## Cd at the (11-21)[1-100] symmetric tilt grain boundary in hcp Ti, substituting on the most open Ti site, one solute atom per 0.74 nm²
r²SCAN results
remark: this method missed its lab check
impurity segregation energy with respect to the substitutional position in bulk Ti (negative = attractive): 0.01 eV